DFT results

tetragonal HfMn₂Ga₅ in I4/mmm | r²SCAN | energy of the cheapest swap of two unlike atoms 0.93 eV